Simulation summary

Calculations on a surface Ti atom (bonded to 5 O, and to O of the adsorbate; 1.6 Å below the adsorbate-free surface's top heavy atom; one of 2 alike) beside reacted MeSO3H (split into CH3O3S (on Ti) and H (on O)) on hydroxyl-covered anatase TiO2(001) with a terminal OH density of 4.7 × 10¹⁴ cm⁻² (adsorption density 0.78 nm⁻²) with r²SCAN on r²SCAN+rVV10 geometries (remark: the real surface's full reconstruction is left out; other products may be lower) yield a Bader atomic charge q(Ti) in the electronic ground state of 2.35 e, a Bader charge of Ti with the core hole (hole charge included) of 2.15 e and a highest minus lowest initial-state Ti 2p3/2 core-level shift (CLS) among like atoms of 0.19 eV.